{"formula": "isolated slab of 6 cation layers cleaved from bulk rutile GeO2 (P42/mnm) along the (101) plane", "case": "2×1 cell, with 6 H2O taken up on each face per 46 Å² cell", "xc": "r2SCAN on r2SCAN+rVV10 geometries", "remark": "not checked against measurements; some molecules are loosely bound and turn easily; sensitive to the arrangement of H", "magnitude of the difference between its faces' vacuum levels [eV]": 0.00}
{"formula": "Zn–Te oxidation by H2O2(aq) in ZnTe modeled as the Zn(OH)(H2O)2-TeH cluster", "case": "3 further explicit waters, etchant at 1 mol/L, multistep oxidation", "xc": "r2SCAN-D4/SMD//B3LYP-D4", "remark": "this method missed its lab check; includes the metal's uptake of water; the metal may hold too few waters", "Gibbs energy of the reactant complex relative to the separated reactants (25 °C) [kJ/mol]": -15.3, "Gibbs energy of the first transition state relative to the separated reactants (Zn-O forms and H transfer, 25 °C) [kJ/mol]": 18.5, "Gibbs energy of the intermediate relative to the separated reactants (with the bond whole and a new group other than water on the metal, 25 °C) [kJ/mol]": -13.0, "Gibbs energy of the second transition state relative to the separated reactants (Te-O forms, Zn-Te breaks, O-O breaks and H transfer, 25 °C) [kJ/mol]": 30.9, "Gibbs energy of the product complex relative to the separated reactants (25 °C) [kJ/mol]": -207.1}
{"formula": "gaseous AsHF", "case": "name: fluorohydridoarsenic", "xc": "binary-encounter-Bethe (BEB) theory on G0W0 levels//ωB97X-D3(BJ)", "remark": "not checked against measurements", "electron energy at the peak of the ionization cross section [eV]": 76}
{"formula": "S on Si's site with added H near the interface of SiO2 on Si(001) (model 3)", "case": "3.7 Å into the Si from interface 1", "xc": "HISS", "remark": "one site in one model; not checked against measurements", "binding energy (positive if bound) relative to a free H atom (charge +1 before and after) [eV]": 2.99, "binding energy (positive if bound) relative to a free H atom (charge 0 before and after) [eV]": 2.52, "binding energy (positive if bound) relative to a free H atom (Fermi level at the VBM of Si) [eV]": 2.99, "binding energy (positive if bound) relative to a free H atom (Fermi level at mid-gap of Si) [eV]": 2.99, "binding energy (positive if bound) relative to a free H atom (Fermi level at the CBM of Si) [eV]": 2.61}
{"formula": "HfZrO4", "sg": "P-1", "case": "Re on Zr's site, an ordered alloy, in the growth that favours it most, with chemical potentials relative to the elements of 0 eV for Re and -6.31 eV for Zr", "xc": "r2SCAN with HSE06 band edges", "remark": "not checked against measurements", "formation energy with Fermi level at valence band top (charge +3) [eV]": -4.86, "formation energy with Fermi level at valence band top (charge +2) [eV]": -3.50, "formation energy with Fermi level at valence band top (charge +1) [eV]": -1.60, "formation energy with Fermi level at valence band top (charge 0) [eV]": 1.40, "formation energy with Fermi level at valence band top (charge -1) [eV]": 5.93, "formation energy with Fermi level at valence band top (charge -2) [eV]": 10.57}
{"formula": "gaseous NiCpF", "case": "name: (cyclopentadienyl)fluoronickel", "xc": "binary-encounter-Bethe (BEB) theory on G0W0 levels//ωB97X-D3(BJ)", "remark": "not checked against measurements", "total electron-impact ionization cross section at 10 eV [Å²]": 0.104, "total electron-impact ionization cross section at 12 eV [Å²]": 0.587, "total electron-impact ionization cross section at 15 eV [Å²]": 1.79, "total electron-impact ionization cross section at 20 eV [Å²]": 4.63, "total electron-impact ionization cross section at 30 eV [Å²]": 9.22, "total electron-impact ionization cross section at 50 eV [Å²]": 13.6}
{"formula": "N5 Ta4", "sg": "I4/m, tetragonal", "case": "one O atom captured by the N monovacancy, the lowest of the inequivalent N sites", "xc": "RPBE on rescaled r2SCAN geometries", "remark": "not checked against measurements", "log10 of the vacancies per host atom needed to trap half of the O (100 °C)": -64.5, "log10 of the vacancies per host atom needed to trap half of the O (400 °C)": -35.9, "log10 of the vacancies per host atom needed to trap half of the O (800 °C)": -22.6}
{"formula": "Hf(NMe2)4 adsorbed on fluorinated MgO(111), with 13.1 bridging F per nm²", "case": "coverage 1.09 per nm², intact", "xc": "r2SCAN+rVV10", "remark": "a dense layer's value rather than a lone molecule's", "net Bader charge on the adsorbate [e]": 0.05, "vacuum level shift on adsorption [eV]": 0.01}
{"formula": "(0001)-cut slab of B4 (wurtzite, P63mc) AlN with 6 cationic layers and vacuum on both sides", "case": "2×2 cell, with 3 × (OH⁻ added on the positive face and H⁺ added on the negative face) per 33 Å² cell", "xc": "LDA on r2SCAN+rVV10 geometries", "remark": "not checked against measurements; the bare film is only metastable", "energy change from the bare film (per pair of charges put on the faces, taking up H2O, negative if favorable) [eV]": -5.462}
{"formula": "P on Si's site with added H near the interface of pseudomorphic Si0.5Ge0.5 on Si(001)", "case": "3.4 Å into the Si from interface 1", "xc": "HISS", "remark": "one site in one model; shallow levels aren't counted; the passivant doesn't stay bonded at the defect; its depth differs with its charge", "stable charge with the Fermi level at the VBM of Si0.5Ge0.5 [e]": 2, "stable charge with the Fermi level at the CBM of Si0.5Ge0.5 [e]": 0.00}
{"formula": "a-In–Ga–Zn–O with cation ratio In:Ga:Zn = 1:3:6", "case": "Zn atom (bonded to 5 O; 3.84 Å from the defect) at interstitial H (charge -1; as H on metal; nearest metals In at 1.8 Å, Zn at 1.9 Å, Zn at 2.5 Å, Zn at 3.0 Å and Zn at 3.0 Å)", "xc": "r2SCAN", "remark": "not checked against measurements; a learned potential made the glass; usually not the lowest form at this charge; without the cell's charged background, about 0.2 eV higher per unit of positive charge; with the core hole its sign may differ", "initial-state Zn 1s binding-energy shift (relative to its element's mean in the defect-free film) [eV]": -0.14, "initial-state Zn 1s binding-energy shift (relative to the same atom without the defect) [eV]": -0.02}
{"formula": "a-In–Ga–Zn–O with cation ratio In:Ga:Zn = 1:3:2", "case": "O atom (of a hydroxyl; neighbours Zn at 2.07 Å (which has 4 O), In at 2.12 Å (5 O); H at 0.974 Å; 0.97 Å from the defect) at interstitial H (charge +1; as a hydroxyl; nearest metals Zn at 2.4 Å, Zn at 2.5 Å, In at 2.6 Å, Ga at 2.6 Å and In at 2.7 Å), 1 eV broadening, energy scale calibrated to ZnO's measured peak", "xc": "LAK with a full core hole on r2SCAN geometries", "remark": "not checked against measurements; a learned potential made the glass", "peak cross-section of the O K-edge absorption (1st of 2 peaks) [Mb]": 1.40, "peak cross-section of the O K-edge absorption (2nd of 2 peaks) [Mb]": 1.22}